Simulation summary

[HSE06] RbBaBr3 (Pmmn): formation energy per atom = -2.25 eV/atom
[GGA-PBEsol] LiRuO3 (R3c): formation energy per atom = -1.38 eV/atom